DFT results

Crystal	Case	Theory	Remark	Result
OH-covered m-HfO₂(-111) (terminal hydroxyls: 2.3 nm⁻², bridging hydroxyls: 2.3 nm⁻²)	MoO2Cl2 adsorbed on a full inhibitor layer of (dimethylamino)trimethylsilane (bound by SiMe3(NMe2) + H* → SiC3H9* + C2H7N; 3.1 per nm²), less one molecule per cell,, 1.31 nm² supercell, gas pressure 10 Pa	transition-state theory on r2SCAN+rVV10	not checked against measurements; the reference layer relaxed to a lower form; with estimated vibrations	log10(θ) at adsorption-desorption equilibrium for the intact molecule, 400 °C, reactions ignored 0.0
amorphous SiO2 with 4.1 F per nm²	MoOCl4 adsorbed, 1.45 nm² cell, gas at 10 Pa	transition-state theory on rev-vdW-DF2//r2SCAN+rVV10	not checked against measurements; one patch of a glass that a learned potential made; the slab has a lower form	log10(θ) at adsorption-desorption equilibrium for the intact molecule, 250 °C, reactions ignored -8.6